Computed values

[r²SCAN+D3(BJ)] tetragonal Bi₃Se₃O₂ [I4/mmm]: hole mass (harmonic mean over directions) = 0.789 m_e
[r²SCAN] rhombohedral VTiN₂ [R-3m], uniaxial strain ∥ [11-20]: +1.2%: volume = 9.1 Å³/atom